With HSE06 hybrid DFT, we obtain for a-ZrO2/a-SiO2 interface with a nearby oxygen vacancy (a-ZrO2, 3.0 Å from interface 2, 4-Zr-bonded site, EF at a-ZrO2 VBM, chemical potential from the O2 molecule) (remark: one site in one model; not checked against measurements) a formation energy (charge +1) of 1.44 eV and a formation energy (charge 0) of 5.83 eV.
Calculations on gaseous SeCl(NiPr2) (name: chloro(diisopropylamido)selenium) with G0W0@ωB97X-D3(BJ)//ωB97X-D3(BJ) yield a binding energy of occupied level 7 (counted from the highest, with levels of like energy grouped) of 12.5 eV, a binding energy of occupied level 8 (counted from the highest, with levels of like energy grouped) of 13.2 eV, a binding energy of occupied level 9 (counted from the highest, with levels of like energy grouped) of 13.9 eV, a binding energy of occupied level 10 (counted from the highest, with levels of like energy grouped) of 14.4 eV, a binding energy of occupied level 11 (counted from the highest, with levels of like energy grouped) of 15.1 eV and a binding energy of occupied level 12 (counted from the highest, with levels of like energy grouped) of 16.0 eV.
With r2SCAN meta-GGA, we obtain for In migration by the interstitial mechanism in RhSi (Pnma) (axes b < a < c) a Bader charge of In (in the lowest state) of 0.72 e, a magnetic moment of In (in the lowest state) of 0 μB, a relaxation volume (in the lowest state) of 23.5 Å³, a shortest In-Rh distance (in the lowest state) of 2.58 Å and a shortest In-Si distance (in the lowest state) of 2.74 Å.
Calculations on the reaction Ni(dmap)2* → Ni(dmap)* + dmap* on Al/Ni-terminated NiAl(110) precovered with 1.2 dmap per nm² (1.64 nm² cell, dmap: 1-dimethylamino-2-propoxide) with harmonic transition-state theory on RPBE//rev-vdW-DF2 (remark: the layer has a lower arrangement that the search missed; the search may have missed a lower arrangement of the layer; any barrier to entering the layer is left out; may be too fast, as any rise to the separated fragments isn't counted; DFT didn't follow the whole path) yield a log10 of the reaction probability per collision from the gas (300 °C, if the layer doesn't block it) of -13.8.
With rev-vdW-DF2, we obtain for an ordered monolayer of the phosphonic acid C4H11O3P (R-PO(OH)2 → RPO3H* + H*, R = butyl, H* on a surface anion) on bare tetragonal SrTiO3(001), TiO2-ended (2.2 molecules per nm², 2 per cell) a number of gauche bonds in the tails of 0 per cell, a mean number of bonds to the surface of 2 per molecule and a mean bond length from the molecule's O to the surface's Ti of 1.98 Å.
With HSE06 on r2SCAN geometries, we obtain for a Ga atom (bonded to 4 O; 3.58 Å from the defect) at an O vacancy (charge +2; the missing O was bonded to 3 Ga; nearest metals Ga at 2.1 Å, Ga at 2.2 Å, Ga at 3.0 Å, Ga at 3.1 Å and Ga at 3.3 Å) in amorphous-phase Ga2O3 (remark: such values missed their lab check; a learned potential made the glass) a quadrupole coupling C_Q of ⁷¹Ga of 20.2 MHz.
With PBEsol ΔSCF on r2SCAN+rVV10 geometries, we obtain for an O atom (in C8H20N2OTa; bonded to H and Ta) of the adsorbed product of the step O-Ta(NtBu)(NEt2)2* + H2O → O-Ta(NtBu)(NEt2)(OH)* + HNEt2 (earlier: Ta(NtBu)(NEt2)3 binds at O-H and loses NEt2 as HNEt2) on amorphous Ta2O5 with 4.7 OH per nm² (coverage 0.79 per nm²) (remark: not checked against measurements; one small patch, and a learned potential made the glass; the surface is metastable, as it has a lower form; the product may have lower forms) a core-level O 1s binding-energy shift (relative to O bonded to 2 H in gaseous H2O) of -2.95 eV.
With harmonic transition-state theory on rev-vdW-DF2, we obtain for splitting of chemisorbed MoO2 into adsorbed MoO and an oxygen adatom on Si-terminated Mo5Si3(110) (remark: this method missed its lab check on barriers; the saddle has no imaginary mode on a rigid slab) a log10 of the forward rate constant in s⁻¹ (200 °C) of 9.1, a log10 of the forward rate constant in s⁻¹ (300 °C) of 9.7, a log10 of the forward rate constant in s⁻¹ (400 °C) of 10.2 and a log10 of the backward rate constant in s⁻¹ (300 °C, per site at unit coverages) of 8.1.